DFT results

| Formula | Symmetry | System | Theory | Remark | Result | expt. |
|---|---|---|---|---|---|---|
| trigonal Ga1 In2 Se1 Te2 | P3m1 | (11-20) face, 4.2 Å thick | DFT-PBEsol | - | work function 4.7 eV | - |
| orthorhombic SrCaGe (strontium calcium germanide) | Pnma | (001) face, 9.2 Å thick | DFT-PBE | - | surface energy γ 0.6 J m-2 | - |
| hexagonal intermetallic NiFe | P-6m2 | (11-20) face, 7.4 Å thick | r2SCAN+rVV10 | - | work function 4.2 eV | - |
| orthorhombic ordered CdSe0.5S0.25Te0.25 | Pmm2 | - | Stillinger-Weber (force field) | - | bulk elastic modulus 52 GPa | - |
| hexagonal ZrN (zirconium nitride) | P6_3/mmc | (10-10) face, 8.2 Å thick | DFT-PBE | - | work function 3.9 eV | ZrN (Fm-3m): work function 3.9 eV |
| HfZrC2 | P4/nmm | - | DFT-PBEsol | - | density of states within about 0.4 eV of the Fermi energy 0.150 states/eV per atom | - |
| Hf2P3I3 | Pm | - | DFT-PBEsol | - | density of states within about 0.2 eV of the Fermi energy 0.189 states/eV per atom | - |
| tetragonal intermetallic MgSc2Ga2 | P4/mbm | Cd_Ga defect, x_Cd = 12.5% | DFT-PBEsol | - | density of states within about 0.4 eV of the Fermi energy 0.728 states/eV per atom | - |
| trigonal intermetallic TiNi3Al2 | P-3m1 | - | MEAM (force field) | - | lowest ω_opt(Γ) (< 0 if imaginary) 157.2 1/cm | - |
| GeSi5N8 | Pm | neutral N vacancy (site 5 of 8), 28-atom cell | DFT-PBE | - | average outward breathing displacement of the defect's nearest neighbours -0.033 Å; maximum atomic displacement in the host lattice 0.041 Å | - |
| HfTaTe4 | P-3m1 | Ti substituting for Hf, 1 in 4 | MACE-MPA-0 (machine-learned potential) | doubtful: it includes the strain energy of another functional's geometry | substitutional energy 0.2 eV | - |
| hexagonal ordered Rb0.5K0.5Ba3 | P-6m2 | neutral Rb_Ba defect (site 1 of 2), supercell size: 24 atoms, reference: pure elements | DFT-r2SCAN | - | defect formation enthalpy ΔH_f 0.2 eV | - |
| monoclinic KFeSe2 (potassium iron selenide) | C2/c | neutral V_Fe defect, 32-atom host supercell | DFT-PBEsol | - | total magnetization of the cell 2 μ_B; highest spin moment of any atom 2.624 μ_B | - |
| trigonal Ti2P (titanium phosphide) | P31m | Sb_P defect (site 2 of 2), 1/9 substitution | DFT-PBE | doubtful: it includes the strain energy of another functional's geometry | substitutional energy 2.2 eV | - |
| Ge3Si2C | Imm2 | (100) surface, 9.1 Å film | DFT (LDA) | - | work function 5.0 eV | - |
| Al | - | thin film exposing the (110) face, t ≈ 7 Å, outermost Al atoms replaced with Fe | PW91 | - | density of states within about 0.2 eV of the Fermi energy 0.934 states/eV per atom; spin polarisation in the vicinity of the Fermi level -43.73 %; highest spin moment of any atom 1.262 μ_B | - |
| BeZn3S3Se | P3m1 | (11-20) surface, 9.4 Å film | DFT-PBEsol | - | CBM depth below vacuum 3.3 eV | - |
| GaAlAs2 | Pmn21 | (100) surface, 8.1 Å film | PET-OMat-S (machine-learned potential) | - | surface energy γ 0.6 J m-2 | - |
| rhombohedral ordered AgBr0.5I0.5 | R3m | (11-20) face, 8.9 Å thick | DFT-PBEsol | - | E_vac − E_VBM 5.9 eV | - |
| monoclinic As1 Ga5 N1 P3 | Cm | - | PET-MAD-S 1.6 (machine-learned potential) | - | formation energy per atom -0.4 eV/atom | - |
| B4 MgO | - | neutral O_i defect, in the magnesium-rich limit, using a cell of 36 atoms | PBE+D3(BJ) | doubtful: it includes the strain energy of another functional's geometry | defect formation enthalpy ΔH_f 7.0 eV | - |
| HfSnO4 | I41md | - | DFT-r2SCAN | - | lattice parameter a 6.779 Å; c lattice constant 6.429 Å; ρ_calc 8.122 g/cm³; average nearest-neighbour interatomic distance 2.066 Å; shortest interatomic distance d_min 2.065 Å | - |
| tetragonal ordered In0.8Ga0.2P0.2As0.8 | I-4m2 | - | DFT-PBEsol | without LO-TO splitting | highest-frequency Γ mode without LO–TO splitting 306 1/cm | - |
| 1T-SnSe2 | - | 2D sheet, number of layers: 5 | PBE+D3(BJ) | - | energy of cleavage 0.4 J m-2 | - |
| trigonal ZrTe2 (zirconium telluride) | P-3m1 | - | PBE+D3(BJ) | - | lattice parameter a 3.877 Å; c lattice constant 6.539 Å | a = 3.95, c = 6.63 Å (octahedral coordination) |
| NaCl-type BaSe | - | neutral H_i defect, in the selenium-rich limit, using a cell of 32 atoms | PBE+D4 | doubtful: it includes the strain energy of another functional's geometry | defect formation enthalpy ΔH_f 1.6 eV | - |
| FeMoSi2 | - | (001) film, about 9 Å thick (on the ordered crystal's own axes), with Ta for the outermost Mo | DFT-PBE | - | density of states within about 0.2 eV of the Fermi energy 0.684 states/eV per atom; spin polarisation in the vicinity of the Fermi level -23.09 %; highest spin moment of any atom 1.007 μ_B | - |
| trigonal Ge3 Si2 Sn1 | P3m1 | In_Si defect (site 2 of 2), 1/8 substitution | PW91 | - | density of states within about 0.4 eV of the Fermi energy 0.133 states/eV per atom | - |
| trigonal Na2LiCu3Cl6 (sodium lithium copper chloride) | P31m | - | DFT-PBE | - | average electron effective mass 0.34 m_0 | - |
| tetragonal ZrTaC2 (zirconium tantalum carbide) | P4/mmm | (110) face, 9.2 Å thick | DFT-PBE | - | work function 3.4 eV | - |
| hexagonal S1 Se1 Ti1 | P6_3mc | 2D sheet, 1-layer | PBE+D3(BJ) | doubtful | work function 5.5 eV | - |
| orthorhombic ordered Ga0.25Al0.75Sb0.5As0.5 | Amm2 | - | DFT-PBEsol | - | bulk elastic modulus 61 GPa | - |